Computed values

(2×2) phase of fcc-site O on Ir(111) at 1/4 ML coverage, Cl atom (in Cl3MoO; bonded to Mo, and to Ir of the surface) of reacted MoOCl4 (split into Cl3MoO (on Ir and O) and Cl (on Ir)), surface coverage 0.98 nm⁻² by r²SCAN+rVV10 (remark: other products may be lower) -> d(Cl–Mo) 2.55 Å, adsorbate–surface Cl–Ir bond length 2.39 Å, z coordinate relative to the highest non-hydrogen atom of the slab without adsorbate 1.2 Å
clean Pt(111), Cl atom (in Cl3MoO; bonded to Mo, and to Pt of the surface; one of 2 alike) of the adsorbed product of the step MoOCl4 → MoOCl3* + Cl*, surface coverage 0.94 nm⁻² by r²SCAN+rVV10 (remark: the program warned about the relaxation's electronic state; the product may have lower forms) -> d(Cl–Mo) 2.44 Å, adsorbate–surface Cl–Pt bond length 2.41 Å, z coordinate relative to the highest non-hydrogen atom of the slab without adsorbate 2.5 Å